Relaxed structures from a DFT study of MoF6 adsorbed on Si-terminated Mo3Si(110) precovered with 7.4 Cl per nm²

They can include metastable forms and reference structures, such as a clean host or a free molecule. Learned potentials proposed many of the starting structures, and made any amorphous part.

A slab (Cl10F6Mo49Si24, net moment 0.9 μB), relaxed in rev-vdW-DF2 with the first 32 atoms held:
89
Lattice="11.9807 0 0 -3.9936 11.2955 0 0 0 27.5" pbc="T T F"
Si 5.99 0 6
Si 9.984 1.412 6
Si 1.997 2.824 6
Si 5.99 4.236 6
Si -1.997 5.648 6
Si 1.997 7.06 6
Si 5.99 8.472 6
Si -1.997 9.884 6
Mo 0.499 0.706 6.865
Mo 3.494 0.706 6.865
Mo -0.499 3.53 6.865
Mo 8.486 3.53 6.865
Mo 4.493 6.354 6.865
Mo 7.488 6.354 6.865
Mo 0.499 9.178 6.865
Mo 3.494 9.178 6.865
Mo 7.987 0.706 7.729
Mo 5.99 2.118 7.729
Mo 3.994 3.53 7.729
Mo 1.997 4.942 7.729
Mo 0 6.354 7.729
Mo -1.997 7.766 7.729
Mo 7.987 9.178 7.729
Mo 5.99 10.589 7.729
Mo 1.498 2.118 8.594
Mo 10.483 2.118 8.594
Mo 6.489 4.942 8.594
Mo 9.485 4.942 8.594
Mo 2.496 7.766 8.594
Mo 5.491 7.766 8.594
Mo -1.498 10.589 8.594
Mo 1.498 10.589 8.594
Si 3.968 1.424 9.425
Si 0.021 4.225 9.415
Si 3.981 5.629 9.425
Si 7.98 7.081 9.44
Si 0.006 8.464 9.447
Si 4.006 9.873 9.42
Si 7.967 11.276 9.411
Si 7.975 2.816 9.461
Mo 9.407 0.643 10.316
Mo 6.523 0.762 10.336
Mo 5.432 3.455 10.342
Mo 1.445 6.267 10.343
Mo -1.458 6.413 10.301
Mo -2.526 9.112 10.326
Mo 2.567 3.621 10.442
Mo 6.54 9.232 10.405
Mo 1.976 0.669 11.113
Mo -0.016 2.107 11.071
Mo 9.986 3.543 11.145
Mo 8.019 4.961 11.102
Mo 5.985 6.338 11.121
Mo 3.973 7.747 11.111
Mo 1.989 9.205 11.094
Mo -0.002 10.583 11.139
Mo 4.395 1.893 12.028
Mo 0.312 4.771 12.028
Mo 4.327 10.466 12.023
Mo 7.661 10.786 12.029
Mo 7.568 2.172 12.114
Mo 8.469 7.635 12.069
Mo -0.498 7.843 12.068
Mo 3.69 5.228 12.214
Si 9.922 1.398 12.7
Si 1.952 2.723 12.739
Si 6.052 4.257 12.66
Si 1.977 7.127 12.664
Si -1.993 5.683 12.815
Si 5.952 8.403 12.755
Si -1.998 9.838 12.858
Si 2 11.285 12.864
Cl 3.449 2.045 14.336
Cl 0.76 3.798 14.319
Cl 4.708 9.434 14.32
Cl 11.084 0.473 14.359
Cl 6.857 3.326 14.432
Cl 7.342 7.671 14.374
F 9.73 5.268 14.482
Cl 0.883 7.58 14.451
Cl 3.741 5.344 14.567
Cl -1.802 10.137 14.925
Cl 1.799 10.994 14.936
F 9.692 3.495 16.321
F -2.162 7.092 16.31
F 7.86 5.382 16.649
F -0.356 5.254 16.683
Mo 9.741 5.297 16.692
F 9.724 5.281 18.526

A slab (Cl10F6Mo49Si24, net moment 1.3 μB), relaxed in rev-vdW-DF2 with the first 32 atoms held:
89
Lattice="11.9807 0 0 -3.9936 11.2955 0 0 0 27.5" pbc="T T F"
Si 5.99 0 6
Si 9.984 1.412 6
Si 1.997 2.824 6
Si 5.99 4.236 6
Si -1.997 5.648 6
Si 1.997 7.06 6
Si 5.99 8.472 6
Si -1.997 9.884 6
Mo 0.499 0.706 6.865
Mo 3.494 0.706 6.865
Mo -0.499 3.53 6.865
Mo 8.486 3.53 6.865
Mo 4.493 6.354 6.865
Mo 7.488 6.354 6.865
Mo 0.499 9.178 6.865
Mo 3.494 9.178 6.865
Mo 7.987 0.706 7.729
Mo 5.99 2.118 7.729
Mo 3.994 3.53 7.729
Mo 1.997 4.942 7.729
Mo 0 6.354 7.729
Mo -1.997 7.766 7.729
Mo 7.987 9.178 7.729
Mo 5.99 10.589 7.729
Mo 1.498 2.118 8.594
Mo 10.483 2.118 8.594
Mo 6.489 4.942 8.594
Mo 9.485 4.942 8.594
Mo 2.496 7.766 8.594
Mo 5.491 7.766 8.594
Mo -1.498 10.589 8.594
Mo 1.498 10.589 8.594
Si 4.013 1.403 9.432
Si 7.971 2.797 9.424
Si -0.033 4.247 9.423
Si 8.01 7.035 9.415
Si -0.015 8.447 9.423
Si 3.977 9.908 9.432
Si 7.983 11.284 9.447
Si 3.978 5.641 9.455
Mo 9.447 0.634 10.33
Mo 5.434 3.474 10.301
Mo 2.526 3.582 10.318
Mo 1.434 6.277 10.341
Mo -2.545 9.089 10.34
Mo 6.527 9.225 10.314
Mo -1.441 6.432 10.447
Mo 6.534 0.789 10.45
Mo 1.991 0.734 11.083
Mo -0.002 2.117 11.135
Mo 9.947 3.476 11.13
Mo 7.951 4.892 11.125
Mo 5.985 6.362 11.124
Mo 4.025 7.775 11.091
Mo 1.987 9.155 11.106
Mo -0.028 10.582 11.084
Mo 4.369 2.106 12.047
Mo 0.391 4.71 12.021
Mo 8.308 7.581 12.013
Mo 4.473 10.422 12.041
Mo 7.523 10.654 12.045
Mo 3.554 4.965 12.079
Mo 7.597 2.352 12.163
Mo -0.291 8.056 12.195
Si 2.062 7.084 12.656
Si -1.995 9.957 12.657
Si 1.987 11.148 12.743
Si 10.04 1.355 12.811
Si 5.913 4.3 12.777
Si 9.921 5.561 12.752
Si 2 2.823 12.861
Si 5.995 8.479 12.858
Cl 4.636 0.726 14.234
F 7.372 2.195 14.259
Cl -0.571 4.885 14.325
Cl 8.81 6.833 14.318
F 6.279 4.682 14.444
Cl 2.856 6.167 14.429
Cl -3.101 10.384 14.439
Cl 3.415 10.476 14.353
Cl -0.17 8.206 14.551
Cl 10.28 1.493 14.885
Cl 1.81 2.498 14.929
Cl 5.778 8.122 14.92
F 8.663 4.137 15.399
F 5.314 2.894 15.971
Mo 7.1 3.342 15.975
F 7.745 2.032 17.102
F 6.911 4.542 17.388

A slab (Cl10F6Mo49Si24), relaxed in rev-vdW-DF2 with the first 32 atoms held:
89
Lattice="11.9807 0 0 -3.9936 11.2955 0 0 0 27.5" pbc="T T F"
Si 5.99 0 6
Si 9.984 1.412 6
Si 1.997 2.824 6
Si 5.99 4.236 6
Si -1.997 5.648 6
Si 1.997 7.06 6
Si 5.99 8.472 6
Si -1.997 9.884 6
Mo 0.499 0.706 6.865
Mo 3.494 0.706 6.865
Mo -0.499 3.53 6.865
Mo 8.486 3.53 6.865
Mo 4.493 6.354 6.865
Mo 7.488 6.354 6.865
Mo 0.499 9.178 6.865
Mo 3.494 9.178 6.865
Mo 7.987 0.706 7.729
Mo 5.99 2.118 7.729
Mo 3.994 3.53 7.729
Mo 1.997 4.942 7.729
Mo 0 6.354 7.729
Mo -1.997 7.766 7.729
Mo 7.987 9.178 7.729
Mo 5.99 10.589 7.729
Mo 1.498 2.118 8.594
Mo 10.483 2.118 8.594
Mo 6.489 4.942 8.594
Mo 9.485 4.942 8.594
Mo 2.496 7.766 8.594
Mo 5.491 7.766 8.594
Mo -1.498 10.589 8.594
Mo 1.498 10.589 8.594
Si 3.99 1.419 9.427
Si 7.966 2.838 9.43
Si 0.021 4.222 9.43
Si 3.997 5.641 9.427
Si 7.984 7.071 9.417
Si -3.99 11.285 9.417
Si -0.01 8.46 9.451
Si 4.003 9.895 9.451
Mo 9.438 0.641 10.332
Mo 6.534 0.791 10.327
Mo 1.454 6.269 10.327
Mo -1.451 6.418 10.332
Mo -2.53 9.098 10.323
Mo 6.523 9.258 10.323
Mo 5.389 3.439 10.387
Mo 2.598 3.621 10.386
Mo 2.002 0.71 11.107
Mo -0.037 2.094 11.084
Mo 9.984 3.53 11.128
Mo 8.024 4.966 11.084
Mo 5.985 6.35 11.107
Mo 1.997 9.178 11.075
Mo 3.99 7.764 11.159
Mo 0.004 10.591 11.159
Mo 7.636 2.255 12.018
Mo 0.351 4.805 12.018
Mo 8.403 7.589 12.032
Mo 7.572 10.766 12.032
Mo -0.465 7.88 12.119
Mo 4.459 10.475 12.119
Mo 4.287 1.843 12.242
Mo 3.7 5.217 12.242
Si 1.915 2.787 12.656
Si 6.072 4.273 12.655
Si 1.97 7.091 12.673
Si 6 8.54 12.714
Si -2.006 9.815 12.714
Si 2.023 11.264 12.673
Si 9.968 1.383 12.851
Si -1.981 5.676 12.851
Cl 7.03 3.351 14.351
Cl 0.955 3.71 14.353
Cl 7.163 7.698 14.377
Cl -3.169 10.657 14.377
Cl 0.875 7.635 14.465
Cl 3.119 10.721 14.465
Cl 4.168 1.771 14.592
Cl 3.82 5.288 14.592
Cl 10.161 1.658 14.919
Cl 9.81 5.404 14.92
F 8.554 3.315 17.291
F -0.812 3.59 17.374
F 9.618 5.437 18.363
Mo 9.803 3.614 18.632
F 9.989 1.784 18.838
F 8.447 3.64 19.886
F -0.939 3.916 19.968

A slab (Cl10F6Mo49Si24, net moment 1.3 μB), relaxed in rev-vdW-DF2 with the first 32 atoms held:
89
Lattice="11.9807 0 0 -3.9936 11.2955 0 0 0 27.5" pbc="T T F"
Si 5.99 0 6
Si 9.984 1.412 6
Si 1.997 2.824 6
Si 5.99 4.236 6
Si -1.997 5.648 6
Si 1.997 7.06 6
Si 5.99 8.472 6
Si -1.997 9.884 6
Mo 0.499 0.706 6.865
Mo 3.494 0.706 6.865
Mo -0.499 3.53 6.865
Mo 8.486 3.53 6.865
Mo 4.493 6.354 6.865
Mo 7.488 6.354 6.865
Mo 0.499 9.178 6.865
Mo 3.494 9.178 6.865
Mo 7.987 0.706 7.729
Mo 5.99 2.118 7.729
Mo 3.994 3.53 7.729
Mo 1.997 4.942 7.729
Mo 0 6.354 7.729
Mo -1.997 7.766 7.729
Mo 7.987 9.178 7.729
Mo 5.99 10.589 7.729
Mo 1.498 2.118 8.594
Mo 10.483 2.118 8.594
Mo 6.489 4.942 8.594
Mo 9.485 4.942 8.594
Mo 2.496 7.766 8.594
Mo 5.491 7.766 8.594
Mo -1.498 10.589 8.594
Mo 1.498 10.589 8.594
Si 11.952 0.008 9.432
Si 8.002 2.808 9.432
Si 0.018 4.258 9.423
Si 3.972 5.675 9.422
Si 7.997 7.067 9.447
Si 0.031 8.458 9.415
Si 4.014 9.908 9.424
Si 3.994 1.428 9.455
Mo 6.523 0.778 10.301
Mo 5.453 3.483 10.318
Mo 2.546 3.615 10.341
Mo -1.43 6.43 10.34
Mo -2.528 9.126 10.314
Mo 6.544 9.237 10.33
Mo 1.442 6.274 10.446
Mo 9.422 0.637 10.45
Mo 1.999 0.672 11.091
Mo 0.019 2.135 11.106
Mo 9.983 3.558 11.085
Mo 7.959 4.937 11.083
Mo 5.99 6.354 11.134
Mo 4.032 7.817 11.129
Mo 2.031 9.227 11.125
Mo -0.009 10.591 11.124
Mo 7.461 2.237 12.047
Mo 3.678 5.12 12.021
Mo 8.438 7.71 12.044
Mo -0.384 7.995 12.014
Mo 7.638 10.665 12.04
Mo 4.491 2.052 12.078
Mo 0.294 4.647 12.195
Mo 4.311 10.407 12.162
Si 10.121 1.474 12.744
Si 1.998 2.754 12.655
Si 9.915 5.621 12.656
Si 5.906 0.05 12.777
Si 2.057 7.145 12.753
Si 6.064 8.436 12.81
Si 5.994 4.231 12.861
Si -2.002 9.876 12.858
Cl 8.843 2.441 14.237
Cl 3.194 5.964 14.324
Cl 0.487 7.769 14.317
F 4.387 10.672 14.257
Cl 11.231 0.344 14.352
Cl 3.122 2.309 14.43
Cl 9.147 6.514 14.441
F 1.681 10.882 14.447
Cl 0.196 4.484 14.552
Cl 6.234 4.515 14.929
Cl 6.019 8.161 14.883
Cl -1.737 10.198 14.92
F 2.982 8.803 15.372
F 7.044 1.069 15.996
Mo 3.219 10.531 15.973
F 4.673 10.34 17.092
F 2.03 10.285 17.387

A slab (Cl10F6Mo49Si24, net moment 0.9 μB), relaxed in rev-vdW-DF2 with the first 32 atoms held:
89
Lattice="11.9807 0 0 -3.9936 11.2955 0 0 0 27.5" pbc="T T F"
Si 5.99 0 6
Si 9.984 1.412 6
Si 1.997 2.824 6
Si 5.99 4.236 6
Si -1.997 5.648 6
Si 1.997 7.06 6
Si 5.99 8.472 6
Si -1.997 9.884 6
Mo 0.499 0.706 6.865
Mo 3.494 0.706 6.865
Mo -0.499 3.53 6.865
Mo 8.486 3.53 6.865
Mo 4.493 6.354 6.865
Mo 7.488 6.354 6.865
Mo 0.499 9.178 6.865
Mo 3.494 9.178 6.865
Mo 7.987 0.706 7.729
Mo 5.99 2.118 7.729
Mo 3.994 3.53 7.729
Mo 1.997 4.942 7.729
Mo 0 6.354 7.729
Mo -1.997 7.766 7.729
Mo 7.987 9.178 7.729
Mo 5.99 10.589 7.729
Mo 1.498 2.118 8.594
Mo 10.483 2.118 8.594
Mo 6.489 4.942 8.594
Mo 9.485 4.942 8.594
Mo 2.496 7.766 8.594
Mo 5.491 7.766 8.594
Mo -1.498 10.589 8.594
Mo 1.498 10.589 8.594
Si 3.973 1.428 9.417
Si 0.02 4.217 9.426
Si 3.977 5.631 9.424
Si 7.974 7.068 9.42
Si 4.016 9.881 9.438
Si 7.979 11.269 9.41
Si 7.975 2.822 9.451
Si 0.001 8.463 9.459
Mo 9.435 0.654 10.319
Mo 6.525 0.756 10.32
Mo 5.427 3.456 10.333
Mo -1.45 6.41 10.318
Mo -2.528 9.079 10.323
Mo 2.556 3.628 10.443
Mo 1.442 6.271 10.352
Mo 6.529 9.241 10.403
Mo 1.992 0.685 11.073
Mo -0.027 2.087 11.113
Mo 9.985 3.53 11.141
Mo 8.018 4.951 11.096
Mo 5.982 6.327 11.107
Mo 3.979 7.751 11.118
Mo 1.998 9.212 11.099
Mo 0.013 10.591 11.146
Mo 4.399 1.901 12.017
Mo 0.307 4.775 12.043
Mo 8.434 7.56 12.035
Mo 7.619 10.815 12.025
Mo 7.567 2.162 12.054
Mo -0.492 7.835 12.128
Mo 4.373 10.522 12.053
Mo 3.703 5.219 12.213
Si 1.925 2.741 12.74
Si 6.057 4.236 12.665
Si 2.004 7.129 12.661
Si 5.907 8.433 12.749
Si -1.982 9.824 12.704
Si 9.937 1.389 12.844
Si 9.981 5.653 12.843
Si 6.019 0.014 12.864
Cl 3.351 1.975 14.321
Cl 0.789 3.91 14.339
Cl 7.27 7.609 14.295
Cl 0.901 7.576 14.442
Cl 4.748 9.511 14.376
Cl -3.257 10.6 14.358
Cl 6.898 3.395 14.453
F 9.736 5.282 14.533
Cl 3.785 5.315 14.566
Cl 10.132 1.657 14.914
Cl 1.731 10.982 14.923
F -1.998 7.504 15.866
F -0.288 5.654 16.628
Mo 9.82 5.85 16.679
F 7.945 6.021 16.674
F 9.633 4.036 16.834
F -2.089 6.367 18.439

A slab (Cl10Mo48Si24), relaxed in rev-vdW-DF2 with the first 32 atoms held:
82
Lattice="11.9807 0 0 -3.9936 11.2955 0 0 0 27.5" pbc="T T F"
Si 5.99 0 6
Si 9.984 1.412 6
Si 1.997 2.824 6
Si 5.99 4.236 6
Si -1.997 5.648 6
Si 1.997 7.06 6
Si 5.99 8.472 6
Si -1.997 9.884 6
Mo 0.499 0.706 6.865
Mo 3.494 0.706 6.865
Mo -0.499 3.53 6.865
Mo 8.486 3.53 6.865
Mo 4.493 6.354 6.865
Mo 7.488 6.354 6.865
Mo 0.499 9.178 6.865
Mo 3.494 9.178 6.865
Mo 7.987 0.706 7.729
Mo 5.99 2.118 7.729
Mo 3.994 3.53 7.729
Mo 1.997 4.942 7.729
Mo 0 6.354 7.729
Mo -1.997 7.766 7.729
Mo 7.987 9.178 7.729
Mo 5.99 10.589 7.729
Mo 1.498 2.118 8.594
Mo 10.483 2.118 8.594
Mo 6.489 4.942 8.594
Mo 9.485 4.942 8.594
Mo 2.496 7.766 8.594
Mo 5.491 7.766 8.594
Mo -1.498 10.589 8.594
Mo 1.498 10.589 8.594
Si 11.963 0.011 9.42
Si 8.004 2.812 9.428
Si 0.011 4.253 9.427
Si 3.977 5.657 9.413
Si 0.022 8.459 9.421
Si 4.012 9.907 9.418
Si 3.997 1.428 9.457
Si 7.996 7.067 9.464
Mo 6.533 0.788 10.304
Mo 5.455 3.468 10.338
Mo 2.554 3.614 10.34
Mo -1.44 6.43 10.336
Mo -2.537 9.122 10.331
Mo 6.56 9.242 10.318
Mo 9.428 0.643 10.414
Mo 1.43 6.259 10.432
Mo 2 0.679 11.095
Mo 0.016 2.136 11.112
Mo 9.991 3.544 11.128
Mo 7.957 4.926 11.104
Mo 5.99 6.338 11.142
Mo 4.008 7.777 11.081
Mo 2.018 9.21 11.1
Mo -0.008 10.596 11.128
Mo 3.675 5.122 12.028
Mo -0.402 7.992 12.016
Mo 7.65 10.716 12.028
Mo 4.473 2.03 12.108
Mo 7.55 2.275 12.071
Mo 8.413 7.718 12.118
Mo 4.314 10.383 12.073
Mo 0.302 4.67 12.216
Si 6.022 0.091 12.692
Si 1.995 2.773 12.653
Si 9.929 5.64 12.659
Si 2.053 7.139 12.734
Si 6.062 8.471 12.696
Si 10.017 1.485 12.76
Si 6.002 4.217 12.863
Si -2.002 9.891 12.856
Cl 11.267 0.459 14.329
Cl 3.257 6.029 14.338
Cl 0.648 7.924 14.328
Cl 8.6 2.208 14.405
Cl 3.118 2.342 14.441
Cl 9.156 6.564 14.449
Cl 4.903 9.398 14.383
Cl 0.238 4.589 14.578
Cl 6.224 4.602 14.928
Cl -1.739 10.221 14.927
